Calculated properties

When the 4-cation-layer brookite TiO₂(111) slab in vacuum (Miller indices referred to a 9.2 × 5.4 × 5.1 Å cell, 4 H₂O adsorbed per 74 Å² surface cell on each side) is calculated with one-shot HSE06 on r2SCAN+rVV10 orbitals and geometries (remark: not checked against measurements; sensitive to the arrangement of H; the k-mesh can miss a band edge), the ionisation energy (mean of both faces) is 7.45 eV.
We ran one-shot HSE06 on r2SCAN+rVV10 orbitals and geometries on a free-standing (100) film of 6 cation layers cut from polar orthorhombic (Pca21) HfO2 (polar axis c, 1×2 cell, bare, doped with 1 Zr for Hf per 51 Å² cell, dopants in the middle layers) (remark: not checked against measurements; the k-mesh can miss a band edge) and found that its ionisation energy (mean of both faces) is 8.43 eV, its electron affinity (mean of both faces) is 2.90 eV and its theoretical band gap (counting any surface states) is 5.53 eV.
When a freestanding (011)-oriented HfO₂ thin film 12 cation layers thick, cut from the ferroelectric orthorhombic Pca2_1 phase (polar axis: c, adsorbates: none) is calculated with r2SCAN+rVV10 (remark: the same calculation in HSE06 missed its lab check; it may have no barrier to the lower form; only metastable; the k-mesh can miss a band edge), the ionisation energy (from the bulk band edge, polarization's positive face) is 4.68 eV.
When a free-standing ZrO₂ slab (parent phase: tetragonal P42/nmc, orientation: (112), cation layers: 8) (pristine surface, indexed using lattice parameters 3.6, 3.6 and 5.2 Å) is calculated with one-shot HSE06 on r2SCAN+rVV10 orbitals and geometries (remark: this method missed its lab check; it may have no barrier to the lower form; only metastable; the k-mesh can miss a band edge), the ionisation energy (from the bulk band edge, mean of both faces) is 7.81 eV.